We ran HSE12s on a neutral aluminum vacancy (site 3 of 3) in tetragonal Sr2Zn3InAl4 [P-4m2] (30-atom simulation cell) and found that its N(E) within ~0.4 eV of E_F is 0.332 states/eV per atom.